Compound, Space group, System, Functional, Remark, Result
gaseous CHClCCl, -, -, ωB97M-V//ωB97X-D3(BJ), not checked against measurements, adiabatic ionization energy 8.53 eV
aluminum nitride AlN, -, "Zn interstitial defect, neutral, 1e20 defects/cm³, averaged over directions", HSE06 (partly with r²SCAN force constants) + T-matrix and Boltzmann transport, the same calculation in r2SCAN missed its lab check, κL reduction at 300 K 67 %; excess thermal resistivity at 300 K 6.0 m K/kW
aqueous-phase reaction [Zr(OH)2(H2O)6]²⁺ + H2O2 → [Zr(O2)(H2O)6]²⁺ + 2 H2O, -, "ligand, in any protonation state: peroxide", ωB97M-V/SMD//B3LYP-D4 with 12 explicit outer waters, "not checked against measurements, and ωB97M-V/SMD's mean absolute error on binding constants is 1.8 log units", logarithmic equilibrium constant log K at 25 °C 4.3; standard-state reaction Gibbs free energy (25 °C) -24.4 kJ/mol
the reaction CH3C(CH2)CH3* + O* → CH3C(CH2)CH2* + OH* on Mo(111), -, -, RPBE//rev-vdW-DF2, -, E_act vs. separately adsorbed reactants 0.63 eV
ferroelectric orthorhombic (Pca2_1) HfO2 with 6.25% uncompensated oxygen vacancies (per O site), -, "stress-free, Hf32O60 cell, uniform polarization reversal with oxygen crossing the cation planes, through Pbcm", LDA, not checked against measurements, barrier height for polarization switching 96.3 meV per formula unit; energy difference between the reversed and initial states at fixed dopant positions 0.0 meV per formula unit; Psp (half the switching charge along c) 64.3 μC/cm²
wurtzite GaN with Sc on 41.7% of the cation sites, -, "(0001) film at -3% biaxial strain, one quasi-random Ga28Sc20N48 cell, single domain", r²SCAN+rVV10, -, "clamped-ion piezoelectric constant e33 -1.05 C/m²; piezoelectric tensor component e33, internal-displacement contribution 1.97 C/m²; elastic constant C33 without internal-strain relaxation 375 GPa"
"substrate-free HfO2 film with a thickness of 6 cation layers, cut parallel to the (001) plane of the polar Pca21 crystal", -, "polar axis c, at -1.5% biaxial strain, bare, faces named by its polarization as cut", one-shot HSE06 on r²SCAN+rVV10 orbitals and geometries, not checked against measurements, "E_bulk(parent crystal, same strain) − E_bulk(monoclinic P21/c, unstrained) 98.1 meV per cation"
S replacing Si at the Σ11 (113)[1-10] STGB in fluorite-structure NiSi2, -, one solute atom per 0.72 nm², PBEsol, not checked against measurements, "segregation energy at the most stable site, relative to a substitutional site in bulk NiSi2 (negative = favorable segregation) -1.40 eV"
zinc-blende GeSi, F-43m, "substitutional La impurity at the Ge site, ordered model, charge -1, La relaxed off the site, like an interstitial beside a vacancy, no free-carrier scattering, 1e20 defects/cm³", r²SCAN + T-matrix and Boltzmann transport, "this method missed its lab check on dopants that give free carriers; the real, disordered material conducts heat much less well; rough, as an atom is too loosely held to be harmonic", "κL (300 K, defect mass perturbation only) 66.2 W/(m K); κL (300 K, defect IFC perturbation only) 22.3 W/(m K)"
monoclinic (P21/c) HfO2 with Sn on 6.25% of the cation sites, -, "clamped to the polar phase's (001) plane at +2% biaxial strain, in its own lowest orientation, one quasi-random Hf30Sn2O64 cell", LDA, not checked against measurements, "mean static relative permittivity at constant strain 17.3; out-of-plane static dielectric constant at constant strain, long and twofold axes lying in the film plane 19.9; mean optical dielectric constant 4.96; smallest principal static relative permittivity, strain-clamped 14.5; intermediate principal value of the clamped static dielectric tensor 17.5; highest principal component of the static clamped-strain permittivity 19.9"
hexagonal Ru(3-1-20) slab, P63/mmc, "unreconstructed, terrace ending in a close pair of planes, vicinal to (10-10), second lowest-energy edge termination in PBEsol, whose least coordinated atom is Ru with 5 neighbours", LDA on rescaled PBEsol geometries, not checked against measurements, surface energy γ 4.05 J m-2
the gas-phase dissociative ionization e⁻ + Zn(NCO) → Zn⁺ + NCO + 2 e⁻, -, -, CCSD(T)//ωB97X-D3(BJ), not checked against measurements, thermochemical onset at 0 K 11.40 eV
amorphous In-Ga-O with In:Ga = 1:2, -, "O atom (bonded to 2 In and 1 Ga; 2.98 Å from the defect) at interstitial H (charge +1; as a hydroxyl; nearest metals Ga at 2.5 Å, In at 2.6 Å, In at 2.6 Å, In at 2.9 Å and In at 2.9 Å)", HSE06 on r²SCAN geometries, such values missed their lab check; a learned potential made the glass; includes a lasting rearrangement of the glass, ¹⁷O NMR quadrupolar coupling parameter C_Q 6.27 MHz
surface reaction CH2CO(ads) + O(ads) → CHCO(ads) + OH(ads) on Rh(111), -, -, harmonic transition-state theory on r²SCAN+rVV10//rev-vdW-DF2, "the same calculation in rev-vdW-DF2 missed its lab check on barriers; a lower path, on which other bonds change too, may exist; the slab's lower magnetic state isn't used", "log10(kf/s⁻¹) at 200 °C, per site at unit coverages -0.9; log10(kf/s⁻¹) at 300 °C, per site at unit coverages 1.7; log10(kf/s⁻¹) at 400 °C, per site at unit coverages 3.5; log₁₀(k_−1/s⁻¹), reverse step, per site with θ = 1 for each reacting adsorbate, T = 300 °C 1.7"
Sr-doped monoclinic Hf0.5Zr0.5O2 (P21/c) with Sr on 3.12% of cation sites and charge-compensating vacancies on 1.56% of O sites, -, "clamped to the polar phase's (111) plane at -1% biaxial strain, in its own lowest orientation, one quasi-random Zr16Hf15SrO63 cell", r²SCAN+rVV10, the monoclinic phase is strongly distorted, O effective coordination number 3.2; mean bond length at O sites 2.124 angstrom
gaseous TiCl3(OAc), -, name: (acetato)trichlorotitanium, binary-encounter-Bethe (BEB) theory on Hartree-Fock orbitals with an ωB97M-V threshold, not checked against measurements; Hartree-Fock's electronic state may differ from DFT's, total electron-impact ionization cross section at the peak 17.8 Å²; position of the maximum in the electron ionisation cross-section 82 eV
bare bixbyite Y2O3(111) surface, -, "reaction Y* + TiCl4(g) → [1 Ti in Y's place, with 1 Cl adsorbed]* + YCl3(g) at a top Y atom (originally bonded to 5 O), 1.94 nm² cell", rev-vdW-DF2//r²SCAN+rVV10, not checked against measurements, calculated reaction energy of the conversion reaction -1.34 eV
amorphous InGaZnO4 quenched at 270 K/ps, -, "H atom (neighbours Ga at 1.59 Å (which has 4 O); nearest O at 2.41 and 2.46 Å) at interstitial H (charge -1; as H on metal; nearest metals Ga at 1.6 Å, Zn at 2.3 Å, Zn at 2.5 Å, In at 3.1 Å and Ga at 3.1 Å)", HSE06 on r²SCAN geometries, "such values missed their lab check, which had only other elements; a learned potential made the glass; usually not the lowest form at this charge", ²H C_Q 0.068 MHz; electric field gradient asymmetry parameter 0.04
amorphous In-Ga-O with In:Ga = 1:1, -, "O atom (neighbours Ga at 1.92 Å (which has 5 O), In at 2.15 Å (6 O), In at 2.22 Å (6 O), In at 2.28 Å (6 O)), defect-free, quenched sample 1, 1 eV broadening, energy scale calibrated to ZnO's measured peak", r²SCAN with half a core hole, not checked against measurements; a learned potential made the glass, O K-edge σ_abs at peak 1 of 3 0.84 Mb; O K-edge absorption cross section at the 2nd of 3 peaks 0.82 Mb; O K-edge absorption cross section at the 3rd of 3 peaks 1.14 Mb
gas-phase protolysis Pt(MeCp)(CH3)3 + HCOOH → Pt(HCOO)(CH3)3 + MeCpH, -, MeCpH: 1-methylcyclopentadiene, ωB97M-V//ωB97X-D3(BJ), this method missed its lab check on transition metals' reaction enthalpies, enthalpy of reaction at 298 K 52.2 kJ/mol; reaction free energy ΔG at 100 °C and 1 bar 49.0 kJ/mol; reaction free energy ΔG at 200 °C and 1 bar 47.6 kJ/mol; reaction free energy ΔG at 300 °C and 1 bar 46.1 kJ/mol; reaction free energy ΔG at 400 °C and 1 bar 44.5 kJ/mol
Ru/TiN/Ru junction in which hcp Ru(0001) electrodes sandwich 3 atomic planes of rock-salt TiN(111) with N termination, -, "listed from the bottom up, matched at 9:7:9 surface cells, strained by up to 1.6%, each crystal's close-packed rows turned from the last one's by 19° then 19°", RPBE, the same calculation in r2SCAN missed its lab check; an idealized interface, W_adh (TiN/upper Ru) 1.71 J m-2
gaseous MnCp(NH2), -, name: amido(cyclopentadienyl)manganese, ωB97X-D3(BJ), -, zero-point vibrational energy (ZPVE) 2.918 eV
Al(001)/P4mm-BaTiO3(001)/Al(001) junction in short circuit, -, "16 cation planes thick, ending in TiO2 below and BaO above, fcc Al strained to fit the film, abrupt single-domain model, polarized toward the top interface, polarity named as it started, at the interface that the polarization points away from", r²SCAN+rVV10, not checked against measurements; the film lost most of its polarization as it relaxed; an electrode reconstructed, O(film)–Al(electrode) contacts per unit interface area 12.7 per nm²; minimum O(film)–Al(electrode) interatomic distance d_min 1.88 angstrom; mean contact distance between the film's oxygen and the electrode's aluminum atoms 1.88 angstrom; Ti(film)–Al(electrode) contacts per unit interface area 25.4 per nm²; minimum Ti(film)–Al(electrode) interatomic distance d_min 2.90 angstrom; mean contact distance between the film's titanium and the electrode's aluminum atoms 2.90 angstrom
Al2O3 on SiO2 (both amorphous), -, "O vacancy with added H (charge +3; 1.9 Å into the amorphous Al2O3 from the interface; nearest its centre are H at 0.0 Å, O at 1.0 Å and O at 1.9 Å) in a stack", PBEsol on HSE06 geometries, atoms' shifts narrowly missed their lab check; one small model of the interface; includes a wider rearrangement of the stack; atoms move off their sites; the passivant doesn't stay bonded at the defect, "defect-induced initial-state O 1s core-level shift for one atom 2.8 Å from the defect center 1.27 eV; defect-induced chemical shift of the oxygen 1s binding energy (initial state, one atom, lower-valued of 2 environments at 2.9 Å from the defect centre) 0.47 eV; defect-induced initial-state O 1s binding-energy shift for one atom 2.9 Å from the defect center (higher-valued of 2 site types at that distance) 0.94 eV; defect-induced initial-state Al 2p core-level shift for one atom 2.9 Å from the defect center 1.59 eV; defect-induced initial-state O 1s core-level shift for one atom 3.2 Å from the defect center 0.77 eV; defect-induced chemical shift of the oxygen 1s binding energy (initial state, one atom, lower-valued of 2 environments at 3.4 Å from the defect centre) 0.11 eV"